{"compound": "antifluorite Rh2P", "method": "LAK", "remark": "not checked against measurements", "ρ₀λ product (constant mean free path approximation) [×10⁻¹⁶ Ω m²]": 9.61}
{"compound": "Zr5InPb3", "space_group": "P63/mcm", "system": "r2SCAN structure", "method": "r2SCAN with spin–orbit coupling", "resistivity–mean free path product for transport along a, constant-λ approximation [×10⁻¹⁶ Ω m²]": 39.4, "product of bulk resistivity and electron mean free path for current along c, with constant mean free path [×10⁻¹⁶ Ω m²]": 15.7, "ratio λ/⟨σ⟩ of mean free path to direction-averaged conductivity (constant λ) [×10⁻¹⁶ Ω m²]": 26.2}
{"compound": "Pd5HgAs", "space_group": "P4/mmm", "system": "r2SCAN structure", "method": "r2SCAN with spin–orbit coupling", "resistivity–mean free path product for transport along a, constant-λ approximation [×10⁻¹⁶ Ω m²]": 14.6, "product of bulk resistivity and electron mean free path for current along c, with constant mean free path [×10⁻¹⁶ Ω m²]": 12.5, "ratio λ/⟨σ⟩ of mean free path to direction-averaged conductivity (constant λ) [×10⁻¹⁶ Ω m²]": 13.8}
{"compound": "Ag3Sb", "space_group": "Pmmn", "system": "r2SCAN structure, axes a < c < b", "method": "r2SCAN with spin–orbit coupling", "resistivity–mean free path product for transport along a, constant-λ approximation [×10⁻¹⁶ Ω m²]": 25.5, "ρ₀λ product along b (constant mean free path approximation) [×10⁻¹⁶ Ω m²]": 34.6, "product of bulk resistivity and electron mean free path for current along c, with constant mean free path [×10⁻¹⁶ Ω m²]": 38.8, "ratio λ/⟨σ⟩ of mean free path to direction-averaged conductivity (constant λ) [×10⁻¹⁶ Ω m²]": 31.9}